Simulation summary

At the PBEsol level, diffusion of the pair of substitutional Ni and a vacancy on Ru sites along the Σ3 (111)[11̄0] symmetric tilt grain boundary in CsCl-type RuAl (remark: not checked against measurements) shows a barrier height for diffusive migration along [11̄0] of 2.27 eV, a barrier height for diffusive migration along [112̄] of 2.27 eV, a minimum migration barrier over directions, relative to the bulk value of 0.02 eV and a migration barrier in the easiest direction minus the bulk's, plus the segregation energy of -0.91 eV. At the RPBE ΔSCF on r²SCAN+rVV10 geometries level, a C atom (bonded to 2 H, N and C; C-N 1.46 Å, C-C 1.53 Å; one of 5 alike) of intact adsorbed Hf(NEt2)4 on O(2×2)/Ru(0001) surface with hcp-site O at 1/4 ML coverage (at a coverage of 0.57/nm²) (remark: its lab check passed, but had no case like this; a charge-transfer final state, so the main line may lie higher) shows a C 1s binding energy (referenced to the Fermi level, calibrated to one measured line) of 285.48 eV. According to r2SCAN, a Ga atom (bonded to 4 O; to 5 O without the defect; 2.38 Å from the defect) at an O vacancy holding one H (charge +1; as H on metal; the missing O was bonded to 3 In and 1 Ga; nearest metals In at 2.1 Å, In at 2.3 Å, In at 2.3 Å, Ga at 2.4 Å and Ga at 3.7 Å) in a-In–Ga–Zn–O with cation ratio In:Ga:Zn = 3:2:1 (remark: such values missed their lab check; a learned potential made the glass) has a ⁷¹Ga quadrupolar coupling constant C_Q of 20.1 MHz and a η (EFG) of 0.52. According to r2SCAN, vacancy-mediated tantalum diffusion in ZrC (#225) (replacing zirconium, with a zirconium-site vacancy as its partner) has a net atomic charge of Ta from Bader analysis, lowest-energy state of 2.05 e, a magnetic moment of the tantalum atom in the minimum-energy configuration of 0 μ_B, a ground-state relaxation volume of -1.7 Å3 and a minimum Ta-C distance in the ground state of 2.14 Å. At the r²SCAN+rVV10 on rev-vdW-DF2 geometries level, an ordered monolayer of the aminosilane C15H36N2Si (O-H* + R-SiMe2(NMe2) → O-SiMe2R* + HNMe2, R = 11-aminoundecyl) on hydroxylated α-Al₂O₃(0001) (15.3 bridging OH/nm²) (remark: not checked against measurements; a small difference, which magnifies errors) shows a differential reaction energy per molecule from 2.04 to 2.56 molecules/nm² (negative = favorable) of -0.6 eV and a differential reaction energy per molecule from 2.56 to 3.41 molecules/nm² (negative = favorable) of 2.2 eV. According to r²SCAN on HSE06 geometries, a defect pair of aluminum substituting for hafnium and nitrogen substituting for oxygen (Al_Hf–N_O) in o-HfO₂ (#29) (charge -1, spin 1/2, on the O site with 3 Hf at a mean 2.10 Å, about C1 symmetry, nucleus: O with 3 Hf at 2.02 to 2.10 Å, 2.9 Å from the atom with the most spin) (remark: the electron may be partly the host's own; in a test radical the isotropic part was over 25% off the all-electron value) has an a_iso(¹⁷O) of -8.16 MHz and a ¹⁷O dipolar hyperfine coupling T (A∥ = a_iso + 2T) of -2.98 MHz. According to LAK on r²SCAN geometries, InN (P63mc) with Sn on 2.78% of the In sites (8.9×10²⁰ cm⁻³) (periodic array of neutral dopants, at the undoped r2SCAN lattice, no spin-orbit coupling) (remark: the same calculation in HSE06 missed its lab check) has a Burstein–Moss shift ΔEBM (undoped host, rigid bands, same electron concentration) of 1.673 eV, an electron effective mass from the plasma frequency (undoped host, rigid bands, same n) of 0.413 m0 and an unscreened plasma energy Ep for an equal density of conduction electrons in the frozen band structure of the undoped crystal of 1.72 eV. According to r2SCAN, Hf on Y's site next to Si on Y's site in cubic Y2O3 (Ia-3) (charge 0, C1 symmetry, local vibrational mode: the 3rd highest of 3) (remark: its lab check passed, but had no case like this) has a change in harmonic wavenumber when the defect's silicon-28 atom is replaced by silicon-30 of -4.9 cm⁻¹.